Within HSE06-D3(BJ)//r2SCAN+rVV10, the reaction O-H* + MoCp2H2 → O-MoH(C5H5)2* + H2 (MoCp2H2 = bis(cyclopentadienyl)dihydridomolybdenum) on OH-terminated amorphous SiO2 (4.1 OH nm⁻²) (slab cell with a surface area of 1.45 nm²) (remark: r2SCAN+rVV10 missed its lab check on barriers; a higher saddle may lie on the way; one patch of a glass that a learned potential made; the reference surface relaxed to a lower form; the slab has a lower form; the surface rearranged as it relaxed) is found to have a ΔE‡ relative to the separated reactants of 0.25 eV.